When Sc3ZrRu4 (space group R-3m) is calculated with r2SCAN meta-GGA, the unscreened plasma energy of free electrons is 6.18 eV, the least unscreened plasma energy over polarisations is 6.12 eV, the lowest plasmon is 11.46 eV, the sunlight absorbed by an opaque piece is 42 %, the daylight through a 10 nm film is 27 % and the width of hyperbolic range is 0.00 eV. When ordered MnGa0.5Al0.5 (space group P4/mmm) is calculated with r2SCAN meta-GGA, the plasma frequency is 3.73 eV, the rms Fermi velocity is 4.65 ×10⁵ m/s, the resistivity times mean free path is 17.7 ×10⁻¹⁶ Ω m², the lowest plasma frequency is 2.93 eV, the highest plasma frequency is 4.95 eV and the resistivity times mean free path along best axis is 10.3 ×10⁻¹⁶ Ω m². We ran r²SCAN+rVV10 on YSc2Te4 (space group C2/m) and found that its calculated band gap is 0.00 eV. We ran r²SCAN+U on Cu2NiGeO4 (space group Fmm2) and found that its mean Bader basin volume (Cu) is 12.6 Å³, its mean Bader basin volume (Ni) is 10.9 Å³, its mean Bader basin volume (Ge) is 7.7 Å³ and its mean Bader basin volume (O) is 12.2 Å³. When PtGaAl4 (space group I41/amd) is calculated with r2SCAN meta-GGA, the states at Fermi level with spin-orbit coupling is 0.21 per eV per atom. When Rb2La2PaS6 (space group C2/m) is calculated with r²SCAN+rVV10, the electrons per atom (filled shells, Rb 4p) is 6.0, the band centre from the valence band top (filled shells, Rb 4p) is -12.01 eV, the electrons per atom (filled shells, La 5d) is 1.7, the electrons per atom (filled shells, La 4f) is 0.2, the band centre from the valence band top (filled shells, La 4f) is -2.83 eV and the electrons per atom (filled shells, Pa 6d) is 2.3. We ran r2SCAN meta-GGA on Y3CmZr4O14 (space group R-3m) and found that its formation energy is -3.75 eV/atom. When Mg3NbPd12 (space group P4/mmm) is calculated with r2SCAN meta-GGA, the permittivity at 633 nm (ε1) is -7.5 and the permittivity at 633 nm (ε2) is 26. We ran r²SCAN+SOC on TlTaOBr2Cl2 (space group C2) and found that its valence spin splitting is 0.00 meV and its conduction spin splitting is 1 meV. We ran r2SCAN meta-GGA on Gd3Co4Sn13 (space group Pm-3n) and found that its volume is 21.5 Å³/atom. We ran r²SCAN+rVV10 shifted to the HSE06 gap on ordered Bi2Te1.5S1.5 (space group R3m) and found that its refractive index at 589 nm (across c) is 6.06 and its refractive index at 589 nm (along c) is 5.09. We ran r2SCAN meta-GGA on D024 TiPt3 (space group P63/mmc) (remark: metallic, and in good metals electrons carry most of the heat) and found that its bulk over shear modulus is 2.28, its longitudinal sound speed is 4.85 km/s, its transverse sound speed is 2.55 km/s, its mean sound speed is 2.85 km/s, its Debye temperature is 344 K and its minimum lattice thermal conductivity is 0.91 W/(m K). We ran r²SCAN+rVV10 on H2BOF3 (space group P21/c) and found that its distance to the next valence band is 0.00 eV. We ran r2SCAN meta-GGA on Nb2Ga (space group P42/mnm) and found that its states at the Fermi level is 0.60 per eV per atom. We ran r2SCAN meta-GGA on Sc3Ru2RhSn3 (space group P-62m) and found that its resistivity times mean free path along worst axis is 22.2 ×10⁻¹⁶ Ω m². When LiNi6O6F (space group I4/mmm) is calculated with r²SCAN+U shifted to the HSE06 gap, the refractive index at long wavelengths is 2.08, the electronic permittivity is 4.33, the refractive index at 589 nm is 2.14, the birefringence at long wavelengths is 0.050, the birefringence at 589 nm is 0.057 and the Abbe number is 26.